First-principles data

According to optB88-vdW//rev-vdW-DF2, the reaction SiClF3* → SiClF2* + F* on Si-terminated HfSi(210) (axes b < c < a) (remark: the same calculation in rev-vdW-DF2 missed its lab check; DFT didn't follow the whole path) has an activation barrier from the adsorbed reactant of 0.28 eV and an energy of the transition state relative to the gas-phase reactant of -0.25 eV.

At the PBEsol on r2SCAN geometries level, Fe on Ru's site in RuSi (space group Pm-3m) (remark: not checked against measurements) shows a solution energy (against bulk Fe and bulk Ru) of 0.51 eV.

At the RPBE level, an isolated Hf adatom at the A-type step (square microfacet) of Rh(111) shows an energy at the step's foot relative to the terrace of -1.005 eV.

At the HSE level, Rh_{i} in beta-Si3N4 (charge 0, spin 1/2, about C1 symmetry, nucleus: Si with 4 N at 1.73 to 1.75 Å, 2.72 Å from the atom with the most spin) (remark: the isotropic part lacks core polarization) shows an isotropic ²⁹Si hyperfine coupling a of 2.11 MHz and an axial ²⁹Si hyperfine coupling b (A∥ = a + 2b) of -0.46 MHz.

At the ωB97X-D3(BJ) level, the transition state of the gas-phase protolysis PtCl2(CO)2 + CH3C(O)OH → Pt(CH3C(O)O)Cl(CO)2 + HCl (singlet path, step 1 of 2) shows a magnitude of the imaginary frequency of 62 cm-1 and a total Hirshfeld charge on the first reactant's atoms of -0.07 e.

According to DD-PBE0 on HSE06 geometries, Os_{Ge} in tetragonal GeO2 (charge +1, spin 3/2, about D2h symmetry, nucleus: Os with 6 O at 1.93 to 1.94 Å, part of the defect and with the most spin) (remark: transition-metal guests' couplings missed their lab check; the ground state is unsure; much of the isotropic part may be the PAW potential's error; the PAW potential made test molecules' isotropic parts too large; the orbital term is left out, and may be large; the isotropic part lacks core polarization) has an isotropic ¹⁸⁹Os hyperfine coupling a of -322 MHz.

At the HISS level, amorphous indium gallium zinc oxide (In:Ga:Zn = 2:1:1 in atomic ratio) with interstitial fluorine (at a site where it rests at charge -1 as a fluoride ion, with F bonded to In at 2.14 Å, Zn at 2.26 Å, Ga at 2.30 Å, Fermi level at the conduction band minimum, against ½F2) (remark: a learned potential made the glass; not checked against measurements; one site in one model; includes a lasting rearrangement of the glass) shows a formation energy (charge -1) of -3.50 eV.

According to ωB97X-D3(BJ), gaseous InCl2(hmds)⁻ (doublet, anion of: (bis(trimethylsilyl)amido)dichloroindium) has a Hirshfeld charge on the In atom of 0.34 e, a Hirshfeld charge on each Cl atom of -0.38 e, a Hirshfeld charge on the bis(trimethylsilyl)amido ligand of -0.59 e, a Hirshfeld spin population on the In atom of 0.66, a Hirshfeld spin population on each Cl atom of 0.09 and a Hirshfeld spin population on the bis(trimethylsilyl)amido ligand of 0.15.

At the HSE06 on r2SCAN geometries level, the recoil ejection of HfBr from the surface of amorphous HfO2 with 6.7 OH per nm², then modified (OH replaced by Br: 1.7 per nm²) (kick along the outward normal to the group HfBr as a whole, which has 5 Hf-O bonds to the surface and whose Hf lies 2.58 Å below the highest atom, 1.19 nm² cell at 0 K) (remark: not checked against measurements; a learned potential made the glass) shows a frozen-atom removal energy (to take neutral HfBr far away with every atom frozen) of 19.97 eV.

According to LAK on r2SCAN geometries, an O atom (bonded to 3 Ga; to 4 Ga without the defect; 2.64 Å from the defect) at an O vacancy holding two H (charge +2; as one H on metal and a hydroxyl; the missing O was bonded to 3 Ga; nearest metals Ga at 1.6 Å, Ga at 2.6 Å, Ga at 3.0 Å, Ga at 3.3 Å and Ga at 3.3 Å) in amorphous Ga-Zn oxide (Ga:Zn = 5:1) (remark: such values missed their lab check; a learned potential made the glass) has a quadrupole coupling C_Q of ¹⁷O of 3.59 MHz.

At the harmonic transition-state theory on optB88-vdW//rev-vdW-DF2 level, the reaction CH3N(CH3)CHCH* → CH3N(CH2)CHCH* + H* on Co/Si-terminated CoSi2(110) (remark: the same calculation in rev-vdW-DF2 missed its lab check on barriers) shows a log10 of the forward rate constant in s⁻¹ (200 °C) of 2.5, a log10 of the forward rate constant in s⁻¹ (300 °C) of 4.2, a log10 of the forward rate constant in s⁻¹ (400 °C) of 5.4 and a log10 of the backward rate constant in s⁻¹ (300 °C, per site at unit coverages) of 7.0.

At the r²SCAN level, Mg on Ga's site with added H near the interface of Al2O3 on GaN(0001) (0.6 Å into the GaN from interface 1, the Ga face, (0001), of GaN against Al2O3) (remark: one site in one model; not checked against measurements) shows a passivation reaction energy (negative if exothermic) exchanging atoms with H2 molecules (Fermi level at mid-gap of GaN) of -0.52 eV.

According to r²SCAN, the F_{O}–H_{i} center in tetragonal SnO (charge +2, C1 symmetry, local vibrational mode: the highest of 3, mainly a stretch of O-H) (remark: the neighbours' giving way would lower it by roughly 2%) has an anharmonic fundamental wavenumber (along this mode alone) of 3073 cm-1, an anharmonic first-overtone wavenumber of 5843 cm-1, an anharmonic fundamental wavenumber (with D in place of H) of 2294 cm-1, an anharmonic H/D wavenumber ratio of 1.339 and an anharmonic change of the wavenumber (from the harmonic one) of -8.1 %.

According to r²SCAN, an unsupported nanowire of diameter 0.47 nm with its axis along [0001], made of TaSi2 (space group P6222) (8 atoms per repeat, as Ta3Si5, in a competing spin state with moments of up to 0.04 μB that sum to 0.11 μB) (remark: not checked against measurements; very sensitive to the Fermi level; another spin state competes) has a ballistic conductance per cross-sectional area (300 K, current along the wire) of 0.760 ×10¹⁵ S/m².

At the HSE06-D3//r2SCAN+rVV10 level, H2* on bixbyite Y2O3(111) fluorinated with 3.1 bridging F per nm² (coverage 0.52 per nm², intact) (remark: not checked against measurements) shows an adsorption energy (negative if bound) of -0.19 eV.

According to optB88-vdW//rev-vdW-DF2, H2O2* → OOH* + H* on Ir(111) with 1.9 hfac ligands per nm² preadsorbed (1.61 nm² cell, hfac: hexafluoroacetylacetonate) (remark: the same calculation in rev-vdW-DF2 missed its lab check on clean surfaces' barriers; an adsorbed state may be short-lived; the barrier may be far too high, as the path may not begin at the reactant's lowest pose; only an estimate, as no saddle converged; a reactant or product has no intact minimum; further bonds break past the saddle) has an activation barrier from the adsorbed reactant of 0.71 eV.